Calculations on diffusion of the interstitial F along the Σ3 (112)[1-10] symmetric tilt grain boundary in CsCl-type IrAl with RPBE (remark: not checked against measurements) yield a segregation energy referenced to the identical defect in bulk IrAl (negative values favor segregation) of -1.95 eV.